{"formula": "wurtzite zinc(II) oxide", "xc": "PBE+D3", "minimum optical phonon frequency ω_min at the Γ point (imaginary modes negative) [cm^-1]": 116.1}
{"formula": "LiAgClBr", "sg": "P3m1", "case": "under biaxial strain of +3% in the (10-10) plane, other dimensions fixed", "xc": "PBE", "minimum optical phonon frequency ω_min at the Γ point (imaginary modes negative) [cm^-1]": 43.97}
{"formula": "Sn3Si7", "sg": "R3m", "case": "under biaxial strain of -2.4% in the (0001) plane, other dimensions fixed", "xc": "r2SCAN", "minimum optical phonon frequency ω_min at the Γ point (imaginary modes negative) [cm^-1]": 46.29}
{"formula": "cubic Laves phase Zn2Zr", "xc": "MACE-MPA-0 (machine-learned potential)", "minimum optical phonon frequency ω_min at the Γ point (imaginary modes negative) [cm^-1]": 92.84}
{"formula": "AlGa4N5", "sg": "R-3m", "xc": "PET-MAD-S 1.6 (machine-learned potential)", "minimum optical phonon frequency ω_min at the Γ point (imaginary modes negative) [cm^-1]": 100.0}
{"formula": "Cd2STe", "sg": "R3m", "xc": "r2SCAN", "minimum optical phonon frequency ω_min at the Γ point (imaginary modes negative) [cm^-1]": 33.24}
{"formula": "Ir6LiP4", "sg": "P-6m2", "xc": "SevenNet-0 (machine-learned potential)", "minimum optical phonon frequency ω_min at the Γ point (imaginary modes negative) [cm^-1]": -31.86}
{"formula": "C", "sg": "Fd-3m", "case": "-1% biaxial strain in the (111) plane", "xc": "non-SCC DFTB (tight binding)", "minimum optical phonon frequency ω_min at the Γ point (imaginary modes negative) [cm^-1]": 1381}